compound; system; method; remark; vacuum level difference between the polar faces (positive minus negative) [eV]
a free-standing (101) film of 8 cation layers cut from polar orthorhombic (Pca21) Hf0.5Zr0.5O2; polar axis c, Hf and Zr in alternate planes, with 2 H2O taken up on each face per 37 Å² cell; LDA on r2SCAN+rVV10 geometries; "not checked against measurements; it may have no barrier to the lower form; sensitive to the arrangement of H; only metastable"; -2.76
polar o-phase (Pca21) HfO2 (011) film with 8 layers of metal ions and vacuum on both sides; polar c axis, +3% in-plane biaxial strain, 1 OH⁻ on the P+ face and 1 H⁺ on the P− face per 39 Å²; r2SCAN+rVV10; "not checked against measurements; sensitive to the arrangement of H"; 1.80
a free-standing (001) film of 4 cation layers cut from polar orthorhombic (Pca21) ZrO2; polar axis c, with 2 H2O taken up on each face and 1 × (H⁺ taken off on the positive face and H⁺ added on the negative face) per 27 Å² cell; r2SCAN on r2SCAN+rVV10 geometries; "not checked against measurements; sensitive to the arrangement of H"; 0.38